r²SCAN+U predicts that CrAg₃F₆ (No. 167) has a Cr–F nearest-neighbor distance of 1.92 angstrom and an Ag–F nearest-neighbor distance of 2.44 angstrom.
r²SCAN+U predicts that Mn₅Sr₅O₁₃ (No. 83) has a Mn–O nearest-neighbor distance of 1.87 angstrom and a Sr–O nearest-neighbor distance of 2.58 angstrom.
r2SCAN gives Ca2HfO4 (Pbca) a Hf–O nearest-neighbor distance of 2.07 angstrom and a Ca–O nearest-neighbor distance of 2.25 angstrom.
r2SCAN predicts that InSe (I4/mmm) has an In–Se nearest-neighbor distance of 2.65 angstrom.
r2SCAN predicts that La₂SrS₂F₄ (No. 139) has a Sr–F nearest-neighbor distance of 2.49 angstrom, a La–F nearest-neighbor distance of 2.60 angstrom and a La–S nearest-neighbor distance of 2.93 angstrom.
r2SCAN predicts that aluminum nitride (No. 225) has an Al–N nearest-neighbor distance of 2.02 angstrom.
r²SCAN+rVV10 predicts that CdAlBiTe (R3m) has an Al–Te nearest-neighbor distance of 2.65 angstrom, an Al–Bi nearest-neighbor distance of 2.75 angstrom and a Cd–Te nearest-neighbor distance of 2.83 angstrom.
r2SCAN predicts that AcOBr (P4/nmm) has an Ac–O nearest-neighbor distance of 2.49 angstrom and an Ac–Br nearest-neighbor distance of 3.40 angstrom.
r²SCAN+rVV10 gives HfBi₃K₃Se₈ (No. 166) a Hf–Se nearest-neighbor distance of 2.71 angstrom, a Bi–Se nearest-neighbor distance of 2.93 angstrom and a K–Se nearest-neighbor distance of 3.25 angstrom.
r2SCAN gives antifluorite magnesium germanide a Mg–Ge nearest-neighbor distance of 2.76 angstrom.
r2SCAN predicts that IrLaSr₂O₆ (No. 14) has an Ir–O nearest-neighbor distance of 1.97 angstrom, a La–O nearest-neighbor distance of 2.36 angstrom and a Sr–O nearest-neighbor distance of 2.54 angstrom.
r²SCAN+U gives CeBaI₄ (No. 15) a Ce–I nearest-neighbor distance of 3.37 angstrom and a Ba–I nearest-neighbor distance of 3.52 angstrom.
r²SCAN+rVV10 predicts that silver aluminum selenide (No. 115) has an Al–Se nearest-neighbor distance of 2.41 angstrom and an Ag–Se nearest-neighbor distance of 2.63 angstrom.
r2SCAN predicts that Na2PdSe2 (Cmc21) has a Pd–Se nearest-neighbor distance of 2.48 angstrom and a Na–Se nearest-neighbor distance of 2.94 angstrom.
r2SCAN gives La2O2(O2) (C2/m) a distance between nearest oxygen atoms of 1.48 angstrom and a La–O nearest-neighbor distance of 2.41 angstrom.
r2SCAN gives α′-aluminum hydride an Al–H nearest-neighbor distance of 1.71 angstrom.
r²SCAN+rVV10 predicts that NaH₆TeO₆F (No. 146) has a H–O nearest-neighbor distance of 0.99 angstrom, a H–F nearest-neighbor distance of 1.48 angstrom, a Te–O nearest-neighbor distance of 1.92 angstrom and a Na–O nearest-neighbor distance of 2.33 angstrom.
r²SCAN+rVV10 gives magnesium tetrafluoroborate (No. 12) a B–F nearest-neighbor distance of 1.35 angstrom and a Mg–F nearest-neighbor distance of 1.97 angstrom.
r²SCAN+rVV10 gives Ta3SBr7 (Cm) a Ta–S nearest-neighbor distance of 2.39 angstrom and a Ta–Br nearest-neighbor distance of 2.54 angstrom.
r2SCAN gives Ca₂SiF₈ (No. 12) a Si–F nearest-neighbor distance of 1.65 angstrom and a Ca–F nearest-neighbor distance of 2.22 angstrom.
r2SCAN gives barium magnesium fluoride (No. 63) a Mg–F nearest-neighbor distance of 1.93 angstrom and a Ba–F nearest-neighbor distance of 2.64 angstrom.
r2SCAN gives AgPN₂ (No. 122) a P–N nearest-neighbor distance of 1.64 angstrom and an Ag–N nearest-neighbor distance of 2.40 angstrom.
r2SCAN gives RhBa₂OF₆ (No. 9) a Rh–O nearest-neighbor distance of 1.88 angstrom, a Rh–F nearest-neighbor distance of 1.96 angstrom and a Ba–F nearest-neighbor distance of 2.60 angstrom.
r2SCAN predicts that WZnSrBaO₆ (No. 216) has a W–O nearest-neighbor distance of 1.92 angstrom, a Zn–O nearest-neighbor distance of 2.10 angstrom, a Ba–O nearest-neighbor distance of 2.84 angstrom and a Sr–O nearest-neighbor distance of 2.84 angstrom.
r2SCAN gives Rh₂SrAs₂ (No. 139) a Rh–As nearest-neighbor distance of 2.45 angstrom and a Sr–As nearest-neighbor distance of 3.31 angstrom.
r²SCAN+U predicts that layered lithium cobalt oxide (No. 166) has a Co–O nearest-neighbor distance of 1.92 angstrom and a Li–O nearest-neighbor distance of 2.08 angstrom.
r2SCAN gives Ba2YbRuO6 (Fm-3m) a Ru–O nearest-neighbor distance of 1.96 angstrom, an Yb–O nearest-neighbor distance of 2.19 angstrom and a Ba–O nearest-neighbor distance of 2.93 angstrom.
r2SCAN predicts that CuGd₂KS₄ (No. 63) has a Cu–S nearest-neighbor distance of 2.32 angstrom, a Gd–S nearest-neighbor distance of 2.73 angstrom and a K–S nearest-neighbor distance of 3.14 angstrom.
r²SCAN+U+rVV10 predicts that Fe₂Cs₆O₅ (No. 12) has a Fe–O nearest-neighbor distance of 1.87 angstrom and a Cs–O nearest-neighbor distance of 2.86 angstrom.
r²SCAN+U gives CrZnP₂O₇ (No. 2) a P–O nearest-neighbor distance of 1.50 angstrom, a Cr–O nearest-neighbor distance of 2.00 angstrom and a Zn–O nearest-neighbor distance of 2.02 angstrom.
r2SCAN predicts that V₂GdK₃O₈ (No. 11) has a V–O nearest-neighbor distance of 1.67 angstrom, a Gd–O nearest-neighbor distance of 2.29 angstrom and a K–O nearest-neighbor distance of 2.55 angstrom.
r²SCAN+U predicts that CoMgF₄ (No. 109) has a Mg–F nearest-neighbor distance of 1.99 angstrom and a Co–F nearest-neighbor distance of 2.01 angstrom.